First-principles data

formula, space group, theory, energy of formation [eV/atom]
AgAuIn₂, "I4mm, no. 107", GGA-PBEsol, -0.08
Sr2PdPtH8, C2/m, RPA@r2SCAN, -0.46